Calculated properties

amorphous In-Ga-Zn oxide (In:Ga:Zn = 1:1:4), Zn atom (bonded to 4 O; 3.96 Å from the defect) at interstitial H (charge -1; as H on metal; nearest metals Ga at 1.5 Å, In at 2.3 Å, Zn at 2.5 Å, Zn at 2.5 Å and Zn at 3.1 Å) | DFT (r2SCAN) (remark: such values missed their lab check; a learned potential made the glass; usually not the lowest form at this charge; includes a lasting rearrangement of the glass) | ⁶⁷Zn quadrupole coupling C_Q (eQV_zz/h) 16.0 MHz | quadrupole asymmetry parameter η 0.52
amorphous In-Ga-Zn-O (In:Ga:Zn = 2:2:1), O atom (bonded to 1 In, 1 Ga and 1 Zn; 3.42 Å from the defect) at interstitial H (charge +1; as a hydroxyl; nearest metals Zn at 2.5 Å, Zn at 2.7 Å, Ga at 2.8 Å, In at 2.8 Å and In at 2.9 Å) | LAK on r2SCAN geometries (remark: such values missed their lab check; a learned potential made the glass) | ¹⁷O QCC (C_Q) 4.16 MHz